Calculated properties

With transition-state theory on r²SCAN+rVV10 with RPBE's prefactor, we obtain for an isolated Au adatom at the A-type step (square microfacet) of Ni(111) (remark: this method missed its lab check on barriers) a terrace diffusion hop rate per path at 25 °C of 2.3e+10 s⁻¹.